1. LiSbS2 [P21/m]: DFT (r2SCAN) harmonic mean of the directional hole effective masses 0.148 m0
2. monoclinic Na₂AlGaSi₄O₁₂ [C2]: DFT (PBE) (remark: doubtful) harmonic mean of the directional hole effective masses 4.883 m0
3. monoclinic In₂AlPAs₂ [Pm]: DFT (PBEsol) harmonic mean of the directional hole effective masses 0.091 m0
4. tetragonal HfZrGeSiO₈ [I4̄]: DFT (PBE) (remark: doubtful) harmonic mean of the directional hole effective masses 1.545 m0
5. orthorhombic Al₂In₂P₂AsSb [Pmm2]: DFT (PBEsol) harmonic mean of the directional hole effective masses 0.152 m0, shear modulus (VRH average) 32.16 GPa, VRH Young's modulus 82.72 GPa, ω_max(Γ) of the simulation cell 383.1 cm-1, ΔE_mix vs. Pmm2 In₄P₂AsSb and Pmm2 Al₄P₂AsSb 11.51 meV atom⁻¹, νH 0.286
6. tetragonal Al₅P₃Sb₂ [I4̄m2]: DFT (PBEsol) harmonic mean of the directional hole effective masses 0.259 m0, shear modulus (VRH average) 36.94 GPa, VRH Young's modulus 94.43 GPa, elastic constant C11 129.6 GPa, elastic constant C12 31.05 GPa
7. triclinic NaLi₃InVO₆ [P1]: DFT (PBEsol) (remark: doubtful) harmonic mean of the directional hole effective masses 4.648 m0
8. hexagonal indium monosulfide (InS) [P6₃/mmc], 2D sheet, 2 monolayers: DFT (LDA) harmonic mean of the directional hole effective masses 3.614 m0
9. monoclinic Bi₄S₄Br₃Cl [Pm]: PBE+D3 harmonic mean of the directional hole effective masses 0.820 m0
10. orthorhombic LiFeF₄ [Cmmm]: DFT (PBEsol) (remark: not the ground state; doubtful) harmonic mean of the directional hole effective masses 2.505 m0
11. orthorhombic LiBiCl₂Br₂ [Cmmm]: r2SCAN+rVV10 harmonic mean of the directional hole effective masses 0.730 m0
12. triclinic Al₃InGa₂Sb₆ [P1]: DFT (r2SCAN) harmonic mean of the directional hole effective masses 0.156 m0, ΔE_mix vs. Cc In₂GaSb₃ and Cc Al₂GaSb₃ 2.714 meV atom⁻¹
13. rhombohedral Lu₂AlGaO₆ [R3]: DFT (PBEsol) harmonic mean of the directional hole effective masses 2.442 m0, shear modulus (VRH average) 84.84 GPa, VRH Young's modulus 216.7 GPa, ω_max(Γ) of the simulation cell 690.2 cm-1, ΔE_mix vs. R3c LuAlO₃ and R3c LuGaO₃ 8.408 meV atom⁻¹
14. beta-zirconium nitride chloride, 2D sheet, 2 monolayers: DFT (LDA) harmonic mean of the directional hole effective masses 1.570 m0
15. Janus SnSSe: PBEsol+D3(BJ) harmonic mean of the directional hole effective masses 0.634 m0
16. monoclinic Hf₂MoWO₁₀ [Cm]: r2SCAN+rVV10 harmonic mean of the directional hole effective masses 1.944 m0